PET-OMAD-S (machine-learned potential) gives a molybdenum substitutional (Mo_Pt) in Pt (platinum) (Fm-3m) (1 in 27) a ΔE_sub of -1.92 eV.
r2SCAN meta-GGA gives Cd2BeMgTe4 (Cm) a computed Eg^dir of 1.898 eV.
vdW-DF2 predicts that a neutral zinc vacancy (V_Zn) (site 1 of 3) in Zn4AgLa2Ge3 (P-4m2) (30-atom cell, from the pure elements) (remark: doubtful: it includes the strain energy of another functional's geometry) has a formation energy E_f of -0.53 eV.
vdW-DF-cx gives Lu2O2Se (lutetium oxyselenide) (P63/mmc) (remark: doubtful) an average electron effective mass of 0.61 m₀.
DFT (PBEsol) gives a neutral aluminum-on-niobium antisite (Al_Nb) (15-fold site) in AlNb3C (Cmcm) (30-atom cell) a DOS near EF (about ±0.4 eV) of 0.477 states/eV per atom.
r²SCAN+D3(BJ) gives ScPtAu (I4mm) a DOS near EF (about ±0.4 eV) of 0.436 states/eV per atom.
MS1 predicts that Co12NbTaTi2 (P4/mmm) has a DOS near EF (about ±0.4 eV) of 0.637 states/eV per atom.
r²SCAN+SOC predicts that Pb substituting for In in InAu2Bi (Pmmn) (1 in 8) has a DOS near EF (about ±0.4 eV) of 0.372 states/eV per atom.